RbW3O9 (P6/mmm) / r²SCAN / formation energy -2.4 eV atom⁻¹
SnBr₂Cl₄ (P1), ISPIN = 1 / r²SCAN+rVV10 / density ρ 3.11 g/cm3 / cohesion energy 2.48 eV atom⁻¹
Zr-Re compound ZrRe (Pm3̄m) / r²SCAN+rVV10 / formation energy -0.2 eV atom⁻¹
Sr2SiP4 (I-42d) / r²SCAN / formation energy -0.9 eV atom⁻¹
Li3Sr3H7I2 (P4mm) / GGA-PBEsol / formation energy -0.7 eV atom⁻¹
Ti-Ga compound Ti₃Ga (I4/mmm) / r²SCAN / density ρ 5.43 g/cm3
strontium magnesium selenide SrMg₂Se₃ (Cmc2₁) / r²SCAN / atomic volume 30 Å³ per atom
Li-Mg-Pb compound LiMgPb (P6̄2m) / a learned potential, which relaxed it where DFT didn't / volume after relaxation with a machine-learning potential only 22.27 Å³ per atom / MLFF formation energy at the MLFF-optimized geometry -0.274 eV atom⁻¹ / ML-potential energy above competing phases at the potential's own optimised structure 13 meV per atom
NaYTe2 (R-3m) / HSE / formation energy -1.5 eV atom⁻¹
LiAgMgS2 (P3m1) / r²SCAN / formation energy -1.1 eV atom⁻¹
As₂Te₃ (P6₃mc) / rev-vdW-DF2 / density ρ 6.23 g/cm3 [measured: As2Te3 (monoclinic, C2/m): density 6.25 g/cm³]
ThTe₂S (P2₁/m) / r²SCAN+rVV10 / net magnetic moment μ 0.0 Bohr magnetons per atom
Mg₂SbI (R3̄m) / r²SCAN+rVV10 / formation energy -0.7 eV atom⁻¹
scandium iridium antimonide ScIrSb (Pnma) / r²SCAN / total solar absorptance of a smooth, flat surface 50 % / plasmonic FOM (−Re ε/Im ε) at 633 nm 0.00 / 633 nm reflectivity 39 %
barium hafnium tin oxide Ba₇HfSn₆O₂₁ (P4/mmm) / HSE / computed energy gap including spin-orbit interaction 2.60 eV / density ρ 7.37 g/cm3 / energy above the convex hull of competing phases 4 meV per atom
rubidium uranium titanium oxide Rb₂UTiO₆ (Amm2) / r²SCAN / atomic volume 15 Å³ per atom
Rb₂KGe₃Cl₉ (P1̄) / HSE / computed energy band gap 4.5 eV
KIO₃ (Cm) / HSE / computed smallest direct band-gap energy E_g,dir 3.95 eV / computed energy gap including spin-orbit interaction 3.77 eV [measured: KIO3 (P1): optical gap 4.02 eV (single crystal, 298 K, optical absorption edge)]
magnesium titanium oxide Mg₂Ti₃O₈ (C2/m) / r²SCAN / formation energy -3.2 eV atom⁻¹
ZrTe4 (P4/mcc) / isotropic Eliashberg theory in PBEsol / superconducting transition temperature from isotropic Eliashberg theory 0.0 K
potassium vanadium oxide K₃VO₄ (I4̄2m) / r²SCAN (remark: or more) / largest principal effective mass of holes 50 m0
Rb2AgAuBr6 (C2/m) / r²SCAN+rVV10 / vertical energy spacing from the valence band edge to the next band below 0.95 eV / smallest splitting between the lowest and next conduction bands near the conduction band minimum 3.17 eV / smallest separation ΔE_min to the next band for near-edge hole states 0.83 eV / average effective mass of the heavier carrier 0.53 m0 / electron–hole directional contrast 11.2
Nb-Re-Ru compound Nb₃ReRu₂ (P3̄m1) / r²SCAN / density ρ 11.60 g/cm3 / cohesion energy 6.84 eV atom⁻¹ / electronic DOS g(E_F) 1.06 per eV per atom
scandium aluminum nitride ScAlN₂ (P3m1) / r²SCAN+rVV10 / density ρ 3.70 g/cm3 / energy above the convex hull of competing phases 220 meV per atom / cohesion energy 6.14 eV atom⁻¹
barium bromide BaBr₂ (R3m) / at 0 K, r²SCAN / largest linear electro-optic coefficient at constant strain 6.89 pm/V / largest n³r at constant strain 33.3 pm/V / maximum clamped n³r/ε (ε along the applied field) 5.78 pm/V
Pb2CdF6 (Immm) / r²SCAN / net magnetic moment μ 0.0 Bohr magnetons per atom
lanthanum germanide La₄Ge₃ (I4̄3d) / r²SCAN / atomic volume 30 Å³ per atom
rubidium lithium lead telluride RbLiPb₂Te₃ (P6̄m2) / r²SCAN+rVV10 / density ρ 6.11 g/cm3 / energy above the convex hull of competing phases 26 meV per atom / cohesion energy 3.10 eV atom⁻¹
Th-Tc-Ga compound Th₂Tc₃Ga (Cmcm) / isotropic Eliashberg theory in PBEsol / superconducting transition temperature from isotropic Eliashberg theory 6.2 K
WMo₃Te₆Se₂ (P6̄m2) / r²SCAN+D4 / atomic volume 24 Å³ per atom
La₂SiBr₂ (C2/m) / r²SCAN+rVV10, from the Fermi surface / average plasma frequency 2.00 eV
AsP (C2/m) / r²SCAN+rVV10 / density ρ 4.08 g/cm3 / energy above the convex hull of competing phases 25 meV per atom / cohesion energy 3.28 eV atom⁻¹